Simulation summary

Ir monomer at a B step, the kind with triangular microfacets, on Ir(111) | DFT (PBEsol) (remark: the same calculation in r2SCAN+rVV10 missed its lab check on metal adatoms) | adatom binding energy at the foot of the step, relative to the free atom (negative if bound) -7.442 eV
amorphous oxide with a metal composition of In:Ga:Zn = 1:3:6, O atom (bonded to 2 Ga and 2 Zn; 2.56 Å from the defect) at interstitial H (charge -1; as H on metal; nearest metals Zn at 1.7 Å, Zn at 1.7 Å, Ga at 2.6 Å, Zn at 2.7 Å and Ga at 3.0 Å) | r2SCAN meta-GGA (remark: such values missed their lab check; a learned potential made the glass; usually not the lowest form at this charge) | electric quadrupole coupling constant C_Q of the O-17 nucleus -2.47 MHz | asymmetry parameter of the nuclear quadrupole interaction 0.38